Computed values

Mg$_{6}$AlSn intermetallic (P4/mmm) by PET-OMat-S (machine-learned potential) -> bulk elastic modulus 41 GPa
Mg2HgZn2Te5 (R3m) by PBEsol -> mean atomic volume 31.3 Å³ per atom
Ga$_{3}$BN$_{4}$ (P$\bar{4}$3m) by HSE06 -> formation energy from the elements -0.52 eV/atom
V4ZnAlC2 (P-6m2) by PET-OMat-S (machine-learned potential) -> formation energy from the elements -0.47 eV/atom
GaB$_{4}$As$_{3}$PSb (P1) by r²SCAN+rVV10+SOC -> formation energy from the elements -0.07 eV/atom
indium niobium oxide (InNbO$_{4}$) (I4$_{1}$/a) by r2SCAN -> density 6.537 g/cc, ⟨d$_{NN}$⟩ 1.936 Å, lattice parameter along the a axis 5.056 Å, lattice constant c 10.80 Å, ⟨d⟩ from the In site to its 8 NNs 2.285 Å
wolframite-type InVO4 (P2/c), +1.5% biaxial strain in the (001) plane by PBEsol -> calculated minimum vertical band gap 1.653 eV
AgAuIn2Te4 (Fmm2) by HSE06 -> calculated energy gap 1.66 eV